Simulation summary

In the lab, unstrained TiO2 (rutile, P42/mnm) shows a band gap of 3.0 eV (direct). Within DFT-PBE, rutile titanium(IV) oxide (space group P42/mnm) (under biaxial strain of -2.4% in the (100) plane) is found to have a computed E_gap of 2.04 eV.
In2YLaO6 (space group P3m1) was studied in GW (G₀W₀@PBE), where its computed E_gap equals 2.50 eV.